Calculated properties

compound  system  method  remark  atomic binding energy to the surface, referenced to the atom in vacuum (positive if bound) [eV]
isolated Fe atom adsorbed on Si(111) capped by a full monolayer of CH3, one per top Si atom  unreacted with the surface  DFT-PBEsol  the same calculation in r2SCAN+rVV10 missed its lab check; may include a change of the surface itself; an atom lies within the surface  4.34
single Rh adatom on α-cristobalite SiO2(101) with 4.9 NH2 per nm²  unreacted with the surface  HSE06+D3(BJ)//r²SCAN+rVV10  the same calculation in r2SCAN+rVV10 missed its lab check; the surface is metastable, as it has a lower form  2.00
isolated Sn adatom on single-layer MoTe2  unreacted with the surface  HSE06+D3(BJ)//r²SCAN+rVV10  the same calculation in r2SCAN+rVV10 missed its lab check  1.44
single Pd adatom on bare rutile TiO2(110)  unreacted with the surface  rev-vdW-DF2  the same calculation in r2SCAN+rVV10 missed its lab check; depends on the slab's thickness  1.67
Mg adatom on bare RuO2(110)  unreacted with the surface  RPBE  the same calculation in r2SCAN+rVV10 missed its lab check; the slab's magnetism may be an artefact  2.51
single Co adatom on Mo(110)-(2×1)-O with 0.5 ML of O in threefold hollow sites  including any reaction with the surface  r²SCAN+rVV10  this method missed its lab check; it reacts with the surface, and a lower structure may well be missing  3.40
isolated Mn adatom on clean β-Si3N4(0001)  unreacted with the surface  HSE06+D3(BJ)//r²SCAN+rVV10  the same calculation in r2SCAN+rVV10 missed its lab check; the surface is metastable, as it has a lower form  4.15
single In adatom on bare C54-TiSi2(001)  unreacted with the surface  RPBE  the same calculation in r2SCAN+rVV10 missed its lab check; rests on an intact structure that is metastable against reacting with the surface; the thin slab distorts; the surface is metastable, as it has a lower form  1.91